Calculated properties

Formula	Symmetry	System	Theory	Remark	Ionisation energy [eV]
(010) lead(IV) sulfide surface	No. 58	10.5-Å-thick slab	WC	-	4.27
RbBiF6	R-3	(11-20) surface, 11.7 Å film	HSE06	-	11.39
ZnBr2	I-42d	(110) surface, 8.2 Å film	HSE06	-	8.05
Li2CaI4 (lithium calcium iodide)	No. 12	(110)-oriented surface, 4.3-Å-thick slab	TASK	-	6.80
MgNiO3 (magnesium nickel oxide)	No. 148	(0001)-oriented surface, 4.5-Å-thick slab	PBEsol	-	4.32
Sc2InAlN4 (scandium indium aluminum nitride)	No. 123	(110)-oriented surface, 11.1-Å-thick slab	r2SCAN+D3(BJ)-ATM	-	3.98
CaTlBr3 (calcium thallium bromide)	-	Na substitutional on Ca in a sheet, 1 in every 6 substituted	HISS	doubtful	6.89
ZrSHBr	-	neutral Zr vacancy in a sheet, 48-atom cell	PBEsol	doubtful	5.08